Computed values

[PBEsol ΔSCF on r²SCAN+rVV10 geometries] amorphous SiO2 with 4.1 OH per nm², C atom (in C6H14NSi; bonded to 3 H and Si; one of 2 alike) of the adsorbed product of the step O-H* + SiMe3(NC4H8) → O-SiMe2(NC4H8)* + CH4, coverage 0.69 per nm² (remark: not checked against measurements; one small patch, and a learned potential made the glass; the surface is metastable, as it has a lower form; the product may have lower forms): core-level C 1s binding-energy shift (relative to C bonded to 3 H and Si in gaseous SiMe3(NC4H8)) = 0.29 eV
[HSE06 ΔSCF on r²SCAN+rVV10 geometries] Ge(100)-(2×1), with one H on each dimer atom, C atom (in C4H12NSi; bonded to 3 H and C; one of 2 alike) of the adsorbed product of the step Ge-H* + SiH2(NEt2)2 → Ge-SiH2(NEt2)* + HNEt2, coverage 0.78 per nm² (remark: not checked against measurements; the product may have lower forms): C 1s XPS binding-energy shift relative to C bonded to 3 H and C in gaseous bis(diethylamino)silane (BDEAS) = -0.73 eV
[r²SCAN ΔSCF on r²SCAN+rVV10 geometries] Ru(0001), with a full layer of H in fcc hollows, C atom (in a molecule with no bond to the surface; bonded to 3 H and Si; one of 3 alike) of intact adsorbed SiMe3(NMe2), coverage 0.99 per nm² (remark: not checked against measurements; the hole is probably overscreened in this small cell): core-level C 1s binding-energy shift (relative to C bonded to 3 H and Si in gaseous SiMe3(NMe2), after adding the adsorbate-free surface's work function) = -0.91 eV, final-state contribution to the C 1s core-level shift relative to C bonded to 3 H and Si in gas-phase SiMe3(NMe2) (work function of the adsorbate-free surface added) = -1.42 eV
[HSE06 ΔSCF on r²SCAN+rVV10 geometries] hydroxylated monoclinic HfO2(-111), with 2.3 terminal OH and 2.3 bridging OH per nm², C atom (in C12H30HfN3; bonded to 2 H, N, C and Hf) of the adsorbed product of the step O-H* + Hf(NEt2)4 → O-Hf(NEt2)3* + HNEt2, coverage 0.76 per nm² (remark: not checked against measurements; the product may have lower forms): core-level C 1s binding-energy shift (relative to C bonded to 2 H, N and C in gaseous Hf(NEt2)4, a mean over 8 such atoms) = 0.06 eV
[HSE06 ΔSCF on r²SCAN+rVV10 geometries] bare, unpassivated (-111) surface of the monoclinic polymorph of ZrO2, C atom (bonded to H, C and 2 Co) of intact adsorbed dicobalt hexacarbonyl tert-butylacetylene, coverage 0.75 per nm² (remark: not checked against measurements; at best metastable, as a reacted form is lower; less sure, as electrons probably drifted into a level that the hole pulls down): core-level C 1s binding-energy shift (relative to C bonded to H, C and 2 Co in gaseous CCTBA) = -1.42 eV
[HSE06 ΔSCF on r²SCAN+rVV10 geometries] β-Si3N4(0001) with 6.0 NH2 and 6.0 NH per nm², C atom (in C2H10HfN3; bonded to 3 H and N; one of 2 alike) of the adsorbed product of the step N-Hf(NH2)(NMe2)2* + NH3 → N-Hf(NH2)2(NMe2)* + HNMe2 (earlier: Hf(NMe2)4 binds at N-H and loses NMe2 as HNMe2, then NH3 replaces the grafted group's NMe2 with NH2, releasing HNMe2), coverage 0.67 per nm² (remark: not checked against measurements; the product may have lower forms): core-level shift of C 1s, referenced to C bonded to 3 H and N in isolated Hf(NMe2)4, mean of 8 such atoms = -1.80 eV
[PBEsol ΔSCF on r²SCAN+rVV10 geometries] pristine AlN(10-10), C atom (in C9H17N2Zr; bonded to 3 H and N; one of 4 alike) of reacted ZrCp(NMe2)3 (split into C9H17N2Zr (on Al and N) and C2H6N (on Al)), coverage 0.59 per nm² (remark: not checked against measurements; other products may be lower): XPS chemical shift of C 1s relative to carbon bonded to 3 H and N in gaseous cyclopentadienyl tris(dimethylamino)zirconium = -0.32 eV
[RPBE ΔSCF on r²SCAN+rVV10 geometries] bare Cu(111), C atom (bonded to 3 H and N; one of 4 alike) of intact adsorbed Zr(NEtMe)4, coverage 0.67 per nm² (remark: not checked against measurements): core-level C 1s binding-energy shift (relative to C bonded to 3 H and N in gaseous Zr(NEtMe)4, a mean over 4 such atoms, after adding the adsorbate-free surface's work function) = -0.78 eV
[PBEsol ΔSCF on r²SCAN geometries] 4H-silicon carbide, carbon–gallium defect pair (C_Si–Ga_Si), 4H polytype, charge -1, on the Si site with 4 C at 1.89 to 1.90 Å and the Si site with 4 C at 1.88 to 1.89 Å, atom: C with 4 C at 1.63 to 1.69 Å, part of the defect (remark: such values missed their lab check): C 1s core-level shift with respect to the site-averaged pristine bulk value = 2.80 eV